crystal; space group; method; heat of formation [eV atom⁻¹]
MgHg3Se4; I-42m; r2SCAN+rVV10; -0.52